At the LDA level, the (110) surface of Nb4N5 (I4/m) (4.8 Å film) shows a density of states within about 0.2 eV of the Fermi level of 0.360 states/eV per atom. According to r²SCAN, a (010) film of Mg3Ga2Al (about 7 Å thick ({001} on the underlying tetragonal axes), with In for the outermost Mg) (remark: doubtful) has a density of states within about 0.2 eV of the Fermi level of 0.398 states/eV per atom.